Calculated properties

4H-carborundum, B–F defect pair (B(Si)–Fᵢ), 4H polytype, charge -1, spin 1/2, on the quasi-cubic site of Si, about C1 symmetry, nucleus: C with 4 Si at 1.88 to 1.91 Å, 3.31 Å from the atom with the most spin
functional: HSE06
remark: this charge is never the stable one
A(¹³C) principal value (smallest in magnitude): 20.8 MHz
¹³C hyperfine principal value A2 (intermediate in magnitude): 21.0 MHz
largest-magnitude principal component of the carbon-13 HFC tensor: 28.9 MHz
core polarisation term of the ¹³C isotropic HFCC: -2.22 MHz

Ti(CH₂)(CH₃)/C54-TiSi₂(131) (Si/Ti-terminated, axis convention a < b < c)
functional: optB88-vdW//rev-vdW-DF2
remark: the same calculation in rev-vdW-DF2 missed its lab check
E_form (ref. Ti(s), CH₄(g), H₂(g)): -0.05 eV

niobium monoarsenide (I4₁md, #109), free-standing (100) slab, 0.69 nm thick,, 4 atomic layers, with 2.4 O atoms/nm² adsorbed in an ordered layer on the top face, 300 K, current along [010]
functional: PBEsol + non-self-consistent spin-orbit coupling on rescaled r2SCAN geometries
remark: not checked against measurements; a slightly lower magnetic state may exist
width-normalised Sharvin conductance GSh/W: 2.79 G₀/nm
ballistic conductance per unit area: 0.314 ×10¹⁵ S/m²
(G_bal/A)/(G_bal/A)_bulk: 6.76
conductivity normalised by its bulk value at the same constant τ: 3.02

OH-terminated SiO₂(101) (α-cristobalite, single silanols, 4.9 OH nm⁻²), etch step (*CH2)Si(CH3)3 + HF(g) + H2O(g) → *CH3 + H2O(g) + SiF(CH3)3(g) (HF breaking the last Si-C back bond, with H2O as the proton's relay), 1.63 nm² cell
functional: HSE06-D3(BJ)//r2SCAN+rVV10 with a CCSD(T) cluster correction
remark: r2SCAN+rVV10 missed its lab check on barriers
activation barrier relative to the adsorbed reactants: 1.88 eV
relative TS energy (separated reactants = 0): 0.62 eV
backward barrier from the surface-bound products: 2.61 eV
overall activation energy (maximum energy rise from any state to any later state, desorption included): 1.88 eV

reaction Co(acac)2* → Co(acac)* + acac* on Si-terminated CoSi2(111) precovered with 4.7 I per nm², 1.49 nm² cell, acac: acetylacetonate
functional: harmonic transition-state theory on optB88-vdW//rev-vdW-DF2
remark: the same calculation in rev-vdW-DF2 missed its lab check on clean surfaces' barriers; getting through the layer probably has a higher barrier; may be too fast, as any rise to the separated fragments isn't counted
log10 of the forward rate constant in s⁻¹ at 200 °C: 11.0
log10 of the forward rate constant in s⁻¹ at 300 °C: 11.2
log10 of the forward rate constant in s⁻¹ at 400 °C: 11.4
log₁₀ of the reaction probability per gas-surface collision at 300 °C, without blocking by the layer: 0.0

the gas-phase protolysis In(CH3)3 + (CH3)3CNH2 → In((CH3)3CNH)(CH3)2 + CH4
functional: PW6B95-D3(BJ)//ωB97X-D3(BJ)
remark: the same calculation in ωB97M-V missed its lab check on activation energies
singlet TS enthalpy relative to isolated reactants (T = 298 K): 65.5 kJ/mol

gallium monoarsenide, Mg–O defect pair (Mg(Ga)–O(As)), charge -2
functional: r2SCAN
remark: such values missed their lab check, which had only other elements; one k-point can split like atoms by about 0.3 eV
initial-state contribution to the Ga 2p XPS binding-energy shift from the pristine crystal, averaged over 2 atoms 2.5 Å from the defect centre: -0.27 eV
Ga 2p XPS binding energy shift from the pristine host (initial-state approximation, one atom 2.8 Å away from the defect center): -1.20 eV
Ga 2p XPS binding energy shift from the pristine host (initial-state approximation, one atom 4.3 Å away from the defect center): -0.52 eV
Ga 2p XPS binding energy shift from the pristine host (initial-state approximation, one atom 4.5 Å away from the defect center): -0.39 eV
initial-state contribution to the Ga 2p XPS binding-energy shift from the pristine crystal, averaged over 2 atoms 4.7 Å from the defect centre: -0.62 eV

zinc-blende GaP (F-43m), Cd on Ga's site next to a vacancy of P, in its lowest form at each charge
functional: r2SCAN
remark: not checked against measurements
defect relaxation volume for q = 0: -10.3 Å^3
rate of change of formation energy with (001) in-plane biaxial tensile strain at charge 0: 65 meV/%
strain derivative of the defect formation energy for uniaxial stress along [110] (tensile strain positive), charge state 0, minimum over defect orientations: 9 meV/%
highest slope of formation energy vs. tensile strain among defect orientations, uniaxial stress along [110], charge 0: 55 meV/%

Si monovacancy on the mixed Mo–Si termination of C11b MoSi₂(110), ideal cut
functional: PBEsol
remark: not checked against measurements; this ideal face wouldn't be stable in equilibrium; may not be converged with the cell's size
effective energy of formation at 300 °C with respect to the bulk stoichiometric crystal: 1.31 eV

AlEt3 adsorbed on chlorinated monoclinic HfO2(-111), with 2.3 terminal Cl and 6.9 bridging Cl per nm², coverage 0.76 per nm², intact
functional: ωB97M-V//r2SCAN+rVV10
remark: not checked against measurements; counts from the monomer, though the vapour can be largely dimers
E_slab+ads − E_slab − E_ads,free: -0.91 eV

Zr(CH3CH(CH2)CH3)Cl3 adsorbed on Al-terminated D023-ZrAl3(110)
functional: rev-vdW-DF2
nearest surface Al distance from adsorbate Zr: 2.92 angstrom
minimum Zr-Zr bond length between adsorbate and surface: 2.99 angstrom
nearest surface Al distance from adsorbate C: 2.21 angstrom
nearest surface Al distance from adsorbate Cl: 2.38 angstrom
d_Zr–C of the adsorbed species: 2.47 angstrom
d_Zr–H of the adsorbed species: 2.20 angstrom

gaseous NiH(CH3)Cl2
functional: ωB97X-V
remark: a species has a lower, rearranged form
dipole moment: 2.28 D

elemental ruthenium (P6₃/mmc, #194), interstitial hydrogen atom paired with a substitutional sulfur atom on the ruthenium site, 96-site supercell
functional: RPBE on rescaled r2SCAN geometries
remark: not checked against measurements
binding energy Eb in the most energetically favorable arrangement identified (positive values indicate attraction): 0.249 eV

amorphous In-Ga oxide (In:Ga = 1:2), O atom (bonded to 1 In and 3 Ga; 2.82 Å from the defect) at an O vacancy holding two H (charge +2; as one H on metal and a hydroxyl; the missing O was bonded to 2 In and 1 Ga; nearest metals Ga at 1.9 Å, In at 2.7 Å, Ga at 3.0 Å, Ga at 3.2 Å and In at 3.4 Å)
functional: r2SCAN
remark: such values missed their lab check; a learned potential made the glass
C_Q (e²qQ/h) of ¹⁷O: -2.08 MHz
EFG asymmetry parameter η: 0.74

zinc-blende BP (F-43m), F on P's site, charge -1, 1 unpaired electron, F relaxed off the site, no free-carrier scattering
functional: PBEsol (partly with r2SCAN force constants) + T-matrix and Boltzmann transport
remark: the same calculation in r2SCAN missed its lab check on dopants that give free carriers; leaves out scattering by the defect's spin or reorientation; from a small supercell, whose images affect the defect strongly
defect concentration at which κ_latt(300 K) is 10% below its defect-free value: 1.4e+18 cm^-3
defect concentration at which κ_latt(300 K) is 50% below its defect-free value: 2.3e+19 cm^-3

monolayer h-BN, reaction ZnEt2 → ZnEt* + Et* (dissociative adsorption), 1.35 nm² cell
functional: transition-state theory on rev-vdW-DF2//r2SCAN+rVV10
remark: r2SCAN+rVV10 missed its lab check on barriers
log10(k/s⁻¹) from the adsorbed state at 300 °C: -0.9
log10(k/s⁻¹) from the adsorbed state at 400 °C: 1.0

Ta₂AlC (P6₃/mmc, #194), V_Ta–Cl complex, Cl next to 3 Al and 1 Ta
functional: r2SCAN
minimum Cl-Al distance: 2.34 angstrom
minimum Cl-Ta distance: 2.61 angstrom
distance from Cl to the nearest ideal Ta lattice site (vacant): 1.78 angstrom

(10-14)-oriented MnCl₂ surface, reaction Mn* + 2 Cl* + 2 CH3CN(g) → Mn vacancy + MnCl2(CH3CN)2(g) at a top Mn atom (originally bonded to 5 Cl), 1.58 nm² cell
functional: HSE06-D3(BJ)//r2SCAN+rVV10
remark: not checked against measurements
overall reaction energy per atom removed: 1.50 eV

Ga at the As site near the cation-terminated In₀.₅Ga₀.₅As(001) interface with Al₂O₃ on top, 7.9 Å into the In0.5Ga0.5As from interface 2, the lower cation-terminated (001) face of In0.5Ga0.5As against Al2O3, at a site bonded to 2 Ga + 2 In
functional: r2SCAN
remark: one site in one model; shallow levels aren't counted
q (E_VBM ≤ EF ≤ E_CBM, In₀.₅Ga₀.₅As): 0.00 e

cubic BAs (F-43m), Mn on B's site
functional: HSE06
remark: less sure for a partly filled d or f shell; this method missed its lab check
E(0/+1) - E_VBM: 0.17 eV
E_CBM - E(0/+1): 1.66 eV
E(−1/0) - E_VBM: 0.70 eV
E_CBM - E(−1/0): 1.12 eV

ordered Hf₀.₅Zr₀.₅O₂ (Pc, #7), Sr–Ti defect pair (Sr(Hf)–Ti(Hf)), polar orthorhombic phase, Hf and Zr in alternate (001) planes, charge -1, spin 1/2, about C1 symmetry, nucleus: Zr with 7 O at 2.02 to 2.40 Å, 2.1 Å from the atom with the most spin
functional: DD-PBE0 on HSE06 geometries
remark: this charge is never the stable one
⁹¹Zr quadrupole coupling constant CQ: 27.5 MHz
N↑ − N↓ in the atom's Voronoi cell: -0.012 electrons

reaction Ni(Me-amd)2* → Ni(CH3NC(CH3)NCH2)(Me-amd)* + H* on Al/Ni-terminated NiAl(110) precovered with 12.2 Al per nm², 1.64 nm² cell, Me-amd: N,N'-dimethylacetamidinate
functional: harmonic transition-state theory on RPBE//rev-vdW-DF2
remark: the surface itself rearranges; an adsorbed state may be short-lived; may be too fast, as any rise to the separated fragments isn't counted
log10 of the forward rate constant in s⁻¹ at 200 °C: -3.1
log10 of the forward rate constant in s⁻¹ at 300 °C: -0.2
log10 of the forward rate constant in s⁻¹ at 400 °C: 1.9

gaseous NbCl5(NMe3)⁻, doublet, anion of: pentachloro(trimethylamine)niobium
functional: ωB97X-D3(BJ)
vibrational zero-point energy: 3.561 eV

amorphous In-Ga-Zn oxide (In:Ga:Zn = 2:1:3), Zn atom (bonded to 4 O; 3.66 Å from the defect) at an O vacancy (charge +2; the missing O was bonded to 1 In, 1 Ga and 2 Zn; nearest metals Zn at 2.1 Å, Zn at 2.3 Å, In at 2.4 Å, Ga at 2.4 Å and Zn at 3.3 Å)
functional: LAK on r2SCAN geometries
remark: such values missed their lab check; a learned potential made the glass
⁶⁷Zn C_Q: 16.4 MHz

vitreous GeS₂, reaction S-S + H2O → S-OH + H-S of one molecule with one S-S bond, at one 2.06 Å bond picked for a low transition state, with the attacked S bonded to 1 S and 1 Ge, and the leaving S to 1 S and 1 Ge at an angle of 106° to the bond, at the transition state
functional: r2SCAN+rVV10
remark: a learned potential made the glass; other bonds change too
partial-Hessian imaginary frequency (remaining host atoms fixed): 86 1/cm
r(S_attacked···S_leaving): 3.08 angstrom
interatomic distance from the attacked S center to the O of the reacting molecule: 2.96 angstrom
separation of the migrating hydrogen from the molecule-derived oxygen: 0.97 angstrom
S···H distance (leaving atom to transferred atom): 2.22 angstrom

wurtzite ZnO (P63mc), N on O's site next to interstitial H, net spin 1 μB at charge +1 and 0 μB at charge 0, in a metastable form at charge +1
functional: DD-r2SCAN
remark: one vibration describes it poorly; such values missed their lab check
energy of the effective phonon mode at charge +1, 1D configuration coordinate for the +1/0 transition: 32 meV
HR factor, q = 0, starting at the q = +1 geometry: 35
energy of the effective phonon mode at charge 0, 1D configuration coordinate for the +1/0 transition: 36 meV
emission linewidth at 0 K for electron capture by the +1 charge state: 0.34 eV

SiHCl₃ adsorbed on the Ru/Si-terminated (110) facet of RuSi with CsCl-type structure at an Cl precoverage of 7.2 per nm², 0.97 nm² cell
functional: optB88-vdW//rev-vdW-DF2
remark: the same calculation in rev-vdW-DF2 missed its lab check on clean surfaces; an adsorbed state may be short-lived; it may split as it lands; it binds differently on the clean surface
adsorption energy difference from the bare surface (positive if weaker): -0.09 eV

V atom inserted into amorphous Hf₄₁Si₁₁N₄₈, relaxed from the largest voids, mean over sites
functional: r2SCAN
remark: a learned potential made the glass
QTAIM charge of V at the saddle point of the hop with the smallest migration barrier: 0.98 e
Bader atomic volume of V at the saddle point of the lowest-barrier jump: 12.7 Å^3
V magmom at the transition state of the easiest hop: 2.00 μB
shortest interatomic distance to V at the saddle point of the minimum-barrier jump: 1.98 angstrom

freestanding anatase-phase (I41/amd) TiO₂ nanosheet with (100) faces and 8 cation layers, 2×1 cell, with 4 NH3 taken up on each face per 72 Å² cell
functional: r2SCAN+rVV10
energy of adsorption on the initially bare film, per NH₃ (negative when energetically favoured): -0.882 eV

β-Si3N4(0001) with 6.0 NH2 and 6.0 NH per nm², band of the scissor of NH2 bonded to Hf and Si (mixed with the scissor of NH2 bonded to Hf; 3 modes per cell) at the reacting site before the step N-HfCl(NH2)2* + NH3 → N-Hf(NH2)3* + HCl (earlier: HfCl4 binds at N-H and loses Cl as HCl, then NH3 replaces the grafted group's Cl with NH2, releasing HCl (twice)), 1.5 nm² cell
functional: r2SCAN+rVV10
remark: such values missed their lab check in r2SCAN+rVV10
ω_harm (lowest mode of the band): 1564 1/cm
harmonic frequency ω of the band's highest-frequency mode: 1594 1/cm
harmonic vibrational frequency for an electric field normal to the surface: 1569 1/cm
harmonic wavenumber for an electric field parallel to the surface: 1578 1/cm

homogeneous gas-phase protolytic reaction between Al(CH₃O)F₂ and CH₃OH producing Al(CH₃O)₂F and HF
functional: collision-limit rate theory on CCSD(T)//ωB97X-D3(BJ)
remark: the same calculation in ωB97M-V missed its lab check on rates; no saddle was found, and the real rate may be far lower; the pair may be trapped as a complex
upper bound on log10(k∞/cm³ molecule⁻¹ s⁻¹) at 100 °C: -16.6
upper bound on log10(k∞/cm³ molecule⁻¹ s⁻¹) at 200 °C: -15.3
upper bound on log10(k∞/cm³ molecule⁻¹ s⁻¹) at 300 °C: -14.4
upper bound on log10(k∞/cm³ molecule⁻¹ s⁻¹) at 400 °C: -13.7

amorphous Ga-Zn oxide (Ga:Zn = 1:2), O atom (bonded to 1 Ga and 2 Zn; 2.54 Å from the defect) at an O vacancy (charge +2; the missing O was bonded to 1 Ga and 3 Zn; nearest metals Ga at 1.8 Å, Zn at 2.2 Å, Zn at 2.3 Å, Zn at 2.3 Å and Zn at 3.1 Å)
functional: r2SCAN
remark: not checked against measurements; a learned potential made the glass; without the cell's charged background, about 0.2 eV higher per unit of positive charge; with the core hole its sign may differ
O 1s XPS binding energy shift (initial-state approximation) referenced to the mean of all O sites in the defect-free film: -0.61 eV
initial-state O 1s core-level binding energy shift relative to the same atom in the defect-free structure: 0.32 eV